Computed values

Within r²SCAN, a tetragonal Li$_3$RhAl$_4$(101) slab (I4/mmm) is found to have an electron work function of 3.26 eV.
Within r²SCAN, tetragonal PrMn$_2$Si$_2$B (P4/mmm) is found to have a G of 88.5 GPa and a Young's modulus (Y) of 212 GPa.